Simulation summary

- Ho2MnCo2Al (space group #38): DFT (PBE) unit cell dimension a 8.353 Å, b 5.315 Å, unit-cell edge length c 9.023 Å
- CuZn (space group #221), at the lattice parameters of AuZn: PET-OMat-S (machine-learned potential) incompressibility 30 GPa [experiment: unstrained CuZn (Pm-3m): bulk modulus = 116.2 GPa (298 K, adiabatic)]
- Li3AuCl4 (space group #139): DFT (PBE) theoretical density 3.887 g cm⁻³, average nearest-neighbor distance ⟨dNN⟩ 2.577 Å, unit cell dimension a 5.186 Å, unit-cell edge length c 11.43 Å, mean Li-site bond distance (CN = 6) 2.654 Å
- Mo3S4Te2, sheet, uniaxial strain of -1.6% parallel to the shortest primitive vector: PBE0@PBE calculated smallest direct gap 2.857 eV
- scandium(III) telluride (Sc2Te3), sheet, uniaxial strain of +1% parallel to the shortest primitive vector: HSE06 hybrid DFT calculated bandgap 1.33 eV
- W2AlNi (space group #25), 8 GPa: EAM (force field) volume 15.0 Å³ per atom
- LiICl2 (space group R-3m): GW (G₀W₀@LDA) calculated bandgap 3.82 eV
- ZnSiN2 (space group P3m1): MACE-MPA-0 (machine-learned potential) elastic tensor component C44 63.25 GPa, highest Γ-point phonon frequency of the simulation cell 962.9 1/cm, ν (Hill average) 0.276, longitudinal acoustic velocity (polycrystalline average) 7.784 km/s, polycrystalline shear wave velocity 4.332 km/s, ΘD (elastic) 648.6 K
- ordered Hf0.25Zr0.75O2 (space group #25), ε_biax = +1% in the (010) plane: r2SCAN meta-GGA volume 11.4 Å³ per atom
- MgMn2Se4 (space group #227), non-spin-polarized: DFT (PBE) (remark: doubtful: it includes the strain energy of another functional's geometry) ΔE vs. FM start 786.0 meV per Mn atom
- In4Te2SeS (space group #156): PBE+D3(BJ) (remark: doubtful) theoretical density 5.451 g cm⁻³
- ordered GaTe0.25Se0.75 (space group #156), -0.75% [1-100] uniaxial strain: PBE+D3(BJ) mean strain normal to the load axis 0.184 %